Simulation summary

CaScAu2Pb2 (P-3m1, #164) was studied in DFT (PBEsol) (remark: doubtful: it relaxed to a cell whose proportions differ from the given one's by over 8%), where its lowest zone-center optical phonon frequency (negative if imaginary) equals 47.09 cm⁻¹.
Cu2MnSiSe4 (I-42m, #121) (biaxially strained by -0.8% in the (001) plane) was studied in DFT (PBEsol), where its lowest zone-center optical phonon frequency (negative if imaginary) equals 49.78 cm⁻¹.
Within DFT (PBEsol), cobalt distannide (I4/mcm, #140) (-1.5% [110] uniaxial strain) is found to have a lowest zone-center optical phonon frequency (negative if imaginary) of 104.5 cm⁻¹.
L21 MnCo2Sn (biaxially strained by +3% in the (001) plane) was studied in HSE06 hybrid DFT (remark: doubtful), where its lowest zone-center optical phonon frequency (negative if imaginary) equals 143.1 cm⁻¹.
Within SevenNet-0 (machine-learned potential), CdGaSbTe (R3m, #160) (+2.25% biaxial strain parallel to (0001), zero out-of-plane strain) is found to have a lowest zone-center optical phonon frequency (negative if imaginary) of 36.97 cm⁻¹.
In4GaAs3Sb2 (R3m) was studied in r2SCAN meta-GGA, where its lowest zone-center optical phonon frequency (negative if imaginary) equals 27.83 cm⁻¹.
Within DFT (PBEsol), LaYGa2Zn2 (P-3m1, #164) is found to have a lowest zone-center optical phonon frequency (negative if imaginary) of -71.32 cm⁻¹.
Pd3Au (I4/mmm) (at 2 GPa) was studied in HISS (remark: doubtful: it relaxed to a cell whose proportions differ from the given one's by over 8%), where its lowest zone-center optical phonon frequency (negative if imaginary) equals 120.8 cm⁻¹.
KPdO6Br (P312, #149) was studied in DFT (PBEsol), where its lowest zone-center optical phonon frequency (negative if imaginary) equals 102.9 cm⁻¹, its mean clamped-ion dielectric constant equals 5.167 and its long-wavelength index of refraction (isotropic average) equals 2.273.
LaCoIrGe2 (I-4m2, #119) was studied in PET-OMat-S (machine-learned potential), where its lowest zone-center optical phonon frequency (negative if imaginary) equals 105.3 cm⁻¹.
Within HSE06 hybrid DFT, BaAu2SiSe2Te2 (C2, #5) is found to have a lowest zone-center optical phonon frequency (negative if imaginary) of 18.97 cm⁻¹.
Within r2SCAN meta-GGA, Ba2HfZrO6 (Fm-3m, #225) is found to have a lowest zone-center optical phonon frequency (negative if imaginary) of 53.94 cm⁻¹.
Within MACE-MPA-0 (machine-learned potential), YScAl2N4 (P4mm, #99) is found to have a lowest zone-center optical phonon frequency (negative if imaginary) of -245.1 cm⁻¹.
TiCuAl2 (P4/mmm, #123) was studied in PET-OMat-S (machine-learned potential), where its lowest zone-center optical phonon frequency (negative if imaginary) equals 150.2 cm⁻¹.
CrSbF6 (R-3, #148) (strained +1.5% in shear between [1-100] and [0001]) was studied in HSE06 hybrid DFT, where its lowest zone-center optical phonon frequency (negative if imaginary) equals 53.38 cm⁻¹.
Within HSE06 hybrid DFT, Na2BaPtO4 (I-4m2, #119) is found to have a lowest zone-center optical phonon frequency (negative if imaginary) of 19.75 cm⁻¹.
NbWSe2Te2 (P3m1, #156) was studied in rVV10, where its lowest zone-center optical phonon frequency (negative if imaginary) equals 18.97 cm⁻¹.
Pb3CdSe2Te2 (R-3m) was studied in PET-OMAD-S (machine-learned potential), where its lowest zone-center optical phonon frequency (negative if imaginary) equals 44.43 cm⁻¹.
MgZrTeO6 (P312) (+3% biaxial strain in the (11-20) plane) was studied in DFT (PBEsol), where its lowest zone-center optical phonon frequency (negative if imaginary) equals 58.29 cm⁻¹.
K2SnHfSe4 (P2/m) was studied in DFT (PBEsol), where its lowest zone-center optical phonon frequency (negative if imaginary) equals 55.52 cm⁻¹.
Within PET-MAD-S 1.6 (machine-learned potential), SnTiO3 (P21/m, #11) is found to have a lowest zone-center optical phonon frequency (negative if imaginary) of 53.85 cm⁻¹.
CaYCuZn (F-43m) was studied in PET-OMat-S (machine-learned potential), where its lowest zone-center optical phonon frequency (negative if imaginary) equals 75.91 cm⁻¹.
Within MACE-MPA-0 (machine-learned potential), zinc cyanamide (I-42d, #122) (at 2 gigapascals) is found to have a lowest zone-center optical phonon frequency (negative if imaginary) of 54.32 cm⁻¹.
Within r2SCAN meta-GGA, Cd2Hg5Te7 (R3m) is found to have a lowest zone-center optical phonon frequency (negative if imaginary) of 13.35 cm⁻¹, a lattice thermal conductivity at 300 K, averaged over x, y and z of 1.060 W m-1 K-1, a κ_lat ⊥ c at 300 K of 1.081 W m-1 K-1, a κph ∥ c at 300 K of 1.018 W m-1 K-1 and a mean κ_lat of the monoisotopic crystal at T = 300 K of 1.064 W m-1 K-1.
Within r2SCAN meta-GGA, dicobalt silicide (Fm-3m, #225) (biaxially strained by +1% in the (001) plane) is found to have a lowest zone-center optical phonon frequency (negative if imaginary) of 229.6 cm⁻¹.
Within DFT (PBEsol), Cd5SSeTe3 (R3m, #160) is found to have a lowest zone-center optical phonon frequency (negative if imaginary) of 20.67 cm⁻¹.
GaAl6P4As3 (R3m, #160) (biaxially strained by +2% in the (11-20) plane) was studied in r2SCAN meta-GGA, where its lowest zone-center optical phonon frequency (negative if imaginary) equals 47.35 cm⁻¹.
Within PET-OMat-S (machine-learned potential), Zn3Al (P63/mmc, #194) is found to have a lowest zone-center optical phonon frequency (negative if imaginary) of 76.11 cm⁻¹.
Cs2HgClBr3 (Immm) (+0.5% biaxial strain in the (100) plane) was studied in DFT (PBEsol), where its lowest zone-center optical phonon frequency (negative if imaginary) equals 28.23 cm⁻¹, its mean clamped-ion dielectric constant equals 3.785 and its long-wavelength index of refraction (isotropic average) equals 1.945.
Within DFT (PBEsol), NaAgCdGeSe4 (I-4, #82) (+0.5% [100] uniaxial strain) is found to have a lowest zone-center optical phonon frequency (negative if imaginary) of 19.76 cm⁻¹.
HfZr2SiC4 (P3m1, #156) (+1.5% biaxial strain parallel to (11-20), zero out-of-plane strain) was studied in DFT (PBEsol), where its lowest zone-center optical phonon frequency (negative if imaginary) equals 46.84 cm⁻¹.
Within GFN1-xTB (tight binding), ordered In0.75Ga0.25N (P-43m, #215) is found to have a lowest zone-center optical phonon frequency (negative if imaginary) of 87.53 cm⁻¹.